Simulation summary

When intermetallic ZnIn2 (Cmmm) (in the MgIn2 lattice) is calculated with r2SCAN+D3(BJ), the calculated band gap E_g is 0.00 eV. When Tl2LiIrCl6 (thallium lithium iridium chloride) (I4/m) is calculated with HSE, the elastic constant C13 is 22.35 GPa, the elastic constant C33 is 23.77 GPa, the elastic constant C44 is 7.64 GPa, the ν_VRH is 0.374, the polycrystalline longitudinal sound velocity is 2.460 km s⁻¹ and the isotropic aggregate V_S is 1.102 km s⁻¹. When intermetallic Zr5Cr (Cmmm) is calculated with r²SCAN, the electronic density of states near the Fermi level (within about 0.2 eV) is 1.186 states/eV per atom, the spin polarisation of the electronic states near the Fermi level is -12.96 % and the maximum site-projected spin moment is 3.365 Bohr magnetons. When LaBiO2Se (P21/m) (+1.5% uniaxial strain along [001]) is calculated with r²SCAN, the static k value is 30.2. When beta-OPb (Pbcm) is calculated with AK13, the calculated band gap E_g is 3.04 eV. In the lab, it shows a band gap of 2.7 eV (β-OPb massicot, orthorhombic). When Li6Cl2I3Br (P1) is calculated with r²SCAN, the mean electronic dielectric constant ε_∞ is 2.832 and the directionally averaged long-wavelength refractive index is 1.683. We ran HSE on CaTlSbCl6 (P312) and found that its calculated band gap E_g is 3.88 eV. We ran r²SCAN on BaRaSe2 (barium radium selenide) (P4/mmm) (superlattice with a 1 + 1 repeat) (remark: doubtful) and found that its electron effective mass m* is 0.43 m0. When O1-NiO2 (P-3m1) (+0.75% uniaxial strain along [1-100]) is calculated with rev-vdW-DF2, the mean atomic volume is 9.9 A^3/atom. We ran GGA-PBEsol on Na2AuH5 (sodium gold hydride) (I4mm) and found that its electron effective mass m* is 0.45 m0. We ran MVS on Al2In2PSb3 (R3m) ((0001) biaxial strain, ε = -1%) and found that its calculated minimum direct band gap is 0.398 eV. When Ga5P3AsSb (R3m) is calculated with AM05 (remark: doubtful: it includes the strain energy of another functional's geometry), the ΔH_f is -0.29 eV per atom. When V2GaC (R-3m) is calculated with MS-PBEl, the mean atomic volume is 11.9 A^3/atom. We ran LDA on Tl2SrPb2Se4 (thallium strontium lead selenide) (C2/m) (remark: doubtful) and found that its reciprocal of the direction-averaged inverse hole effective mass is 0.569 m0. When SrAuGe3 (I4mm) is calculated with SOGGA, the mean atomic volume is 20.9 A^3/atom. When MnGa2S4 (manganese gallium sulfide) (I-4) is calculated with AM05, the net magnetization is 0.71 μB/atom.